tungsten was studied in WC, where its electronic DOS in a window of about ±0.4 eV centered on the Fermi energy equals 0.487 states/eV per atom.

Within GGA-PBEsol, a neutral In vacancy (12-fold site) in Y3NiIn5 (space group P31m) (27-atom cell) is found to have an electronic DOS in a window of about ±0.4 eV centered on the Fermi energy of 0.471 states/eV per atom.

Ta2Co (space group I4/mcm) was studied in vdW-DF-cx, where its electronic DOS in a window of about ±0.4 eV centered on the Fermi energy equals 0.926 states/eV per atom.

Within HSE06 hybrid DFT, Rh_Ti in δ′-dititanium nitride (on 1 of 20 sublattice sites) is found to have an electronic DOS in a window of about ±0.4 eV centered on the Fermi energy of 0.372 states/eV per atom.

Within r2SCAN meta-GGA, neutral Va_Ti in orthorhombic Ti2VGe6 (space group C222, No. 21) (36-atom simulation cell) is found to have an electronic DOS in a window of about ±0.4 eV centered on the Fermi energy of 0.425 states/eV per atom.

orthorhombic LaAl (space group Cmcm, No. 63) was studied in GGA-PBEsol, where its electronic DOS in a window of about ±0.4 eV centered on the Fermi energy equals 0.684 states/eV per atom.

Within r²SCAN+rVV10+SOC, 1T-palladium ditelluride is found to have an electronic DOS in a window of about ±0.4 eV centered on the Fermi energy of 0.454 states/eV per atom.

YRh2B2C (space group Fmmm) was studied in OFR2, where its electronic DOS in a window of about ±0.4 eV centered on the Fermi energy equals 0.366 states/eV per atom.

Within HSE12s, Pd substituting for Au in BaAu2Ga2 (space group I4/mmm) (1 in 10) is found to have an electronic DOS in a window of about ±0.4 eV centered on the Fermi energy of 0.461 states/eV per atom.

Within GGA-PBEsol, a neutral Cs vacancy in Cs2NaWF6 (space group Fm-3m) (30-atom cell) (remark: doubtful: the average over energy may be far from the value at the Fermi level itself, and can even change the other way) is found to have an electronic DOS in a window of about ±0.4 eV centered on the Fermi energy of 0.865 states/eV per atom.

Al substituting for In in Sc3Rh2In3 (space group P-62m) (1 in 9) was studied in r²SCAN+SOC, where its electronic DOS in a window of about ±0.4 eV centered on the Fermi energy equals 0.590 states/eV per atom.

Within BEEF-vdW, Pd13Tl9 (space group P-3m1) is found to have an electronic DOS in a window of about ±0.4 eV centered on the Fermi energy of 0.369 states/eV per atom.

Within HSE12s, trigonal FeCo3Ni8 (space group P-31m, No. 162) is found to have an electronic DOS in a window of about ±0.4 eV centered on the Fermi energy of 0.321 states/eV per atom, a spin polarization near E_F of -26.28 % and a maximum site-projected spin moment of 3.447 Bohr magnetons.

Within PBEsol+SOC, U2Co3Ge (space group P63/mmc) (remark: doubtful) is found to have an electronic DOS in a window of about ±0.4 eV centered on the Fermi energy of 1.708 states/eV per atom and a maximum site-projected spin moment of 0.046 Bohr magnetons.

Pt substituting for Pd (next to 4 Pd and 8 V) in V2Pd3 (space group I4/mmm) (1 in 15) was studied in r²SCAN+rVV10, where its electronic DOS in a window of about ±0.4 eV centered on the Fermi energy equals 0.912 states/eV per atom.

Within r2SCAN meta-GGA, cubic NbCr (space group Pm-3m, No. 221) is found to have an electronic DOS in a window of about ±0.4 eV centered on the Fermi energy of 1.030 states/eV per atom.

B_C (site 4 of 4) in monoclinic Ta7NbC8 (space group P2/m, No. 10) (on 1 of 16 sublattice sites) was studied in GGA-PBEsol, where its electronic DOS in a window of about ±0.4 eV centered on the Fermi energy equals 0.314 states/eV per atom.

Within HSE06 hybrid DFT, Ge_In in rhombohedral Sc3InS (space group R-3m, No. 166) (on 1 of 7 sublattice sites) is found to have an electronic DOS in a window of about ±0.4 eV centered on the Fermi energy of 0.590 states/eV per atom.

A neutral Ni vacancy (next to 1 Ge and 11 Ni) in Ni8Ge (space group I4/mmm) (27-atom cell) was studied in GGA-PBEsol, where its electronic DOS in a window of about ±0.4 eV centered on the Fermi energy equals 1.502 states/eV per atom, its cell spin magnetic moment equals 6.641 Bohr magnetons and its maximum site-projected spin moment equals 0.390 Bohr magnetons.

Neutral Mo_Co in tetragonal MoCoNi2Si5 (space group I-4m2, No. 119) (45-atom simulation cell) was studied in HSE03, where its electronic DOS in a window of about ±0.4 eV centered on the Fermi energy equals 0.293 states/eV per atom.

Within SG4, Mo substituting for W (next to 7 Ta and 7 W) in Ta7W5 (space group Cmmm) (1 in 10) is found to have an electronic DOS in a window of about ±0.4 eV centered on the Fermi energy of 0.826 states/eV per atom.

tetragonal Y2Pt2Pd4B (space group I4/mmm, No. 139) was studied in HSE06 hybrid DFT, where its electronic DOS in a window of about ±0.4 eV centered on the Fermi energy equals 0.297 states/eV per atom.

Neutral Pd_Ni (next to 4 Ni and 8 Pd) in monoclinic Co2Pd5Ni5 (space group C2/m, No. 12) (36-atom simulation cell) was studied in GGA-PBEsol, where its electronic DOS in a window of about ±0.4 eV centered on the Fermi energy equals 1.260 states/eV per atom, its spin polarization near E_F equals -57.12 %, its cell spin magnetic moment equals 26.29 Bohr magnetons and its maximum site-projected spin moment equals 1.934 Bohr magnetons.

Within GGA-PBEsol, Ni_Ir in cubic Ir3Sn7 (space group Im-3m, No. 229) (on 1 of 12 sublattice sites) is found to have an electronic DOS in a window of about ±0.4 eV centered on the Fermi energy of 0.341 states/eV per atom.

monoclinic Ca3Zn2Ga9 (space group C2/m, No. 12) was studied in r²SCAN+SOC, where its electronic DOS in a window of about ±0.4 eV centered on the Fermi energy equals 0.312 states/eV per atom.

Within HSE06 hybrid DFT, tetragonal Ca2Cu3InGa4 (space group P-4m2, No. 115) is found to have an electronic DOS in a window of about ±0.4 eV centered on the Fermi energy of 0.322 states/eV per atom.

Neutral Vac_Ca in tetragonal BaCaMgAu2 (space group I-4m2, No. 119) (25-atom simulation cell) was studied in r2SCAN meta-GGA, where its electronic DOS in a window of about ±0.4 eV centered on the Fermi energy equals 0.572 states/eV per atom.

LiSr3IrO6 (space group R-3c) was studied in vdW-DF-cx, where its electronic DOS in a window of about ±0.4 eV centered on the Fermi energy equals 0.414 states/eV per atom, its spin polarization near E_F equals -43.56 % and its maximum site-projected spin moment equals 1.030 Bohr magnetons.

Within GGA-PBEsol, HfPd5Zn (space group P4/mmm) is found to have an electronic DOS in a window of about ±0.4 eV centered on the Fermi energy of 0.609 states/eV per atom.

tetragonal TaW2Mo3 (space group P4/mmm, No. 123) was studied in SG4, where its electronic DOS in a window of about ±0.4 eV centered on the Fermi energy equals 0.497 states/eV per atom.

Neutral Nb_Mo (site 3 of 6) in orthorhombic TiNbMo14 (space group Cmmm, No. 65) (32-atom simulation cell) was studied in GGA-PBEsol, where its electronic DOS in a window of about ±0.4 eV centered on the Fermi energy equals 0.561 states/eV per atom.

Within HSE06 hybrid DFT, neutral H_i in tetragonal Sr2Zn4GeSi3 (space group P-4m2, No. 115) (30-atom simulation cell) is found to have an electronic DOS in a window of about ±0.4 eV centered on the Fermi energy of 0.146 states/eV per atom.